DFT results

compound; space group; functional; B0 [GPa]
NdInO₃ perovskite; -; DFT-r2SCAN; 164
NbNiGa; Cmcm; DFT-r2SCAN; 191
Na₂TlYO₄; P2/m; DFT-r2SCAN; 88
CaInAlS₄; I-4; DFT-r2SCAN; 29
dolomite-type MgCd(CO₃)₂; R-3; DFT-r2SCAN; 112
LaCu₆P₂; P4/mmm; DFT-r2SCAN; 114
Cs₃Ta₃O₆(BO₃)₂; P31m; DFT-r2SCAN; 117
Sr2ScSbO6; P21/c; DFT-r2SCAN; 159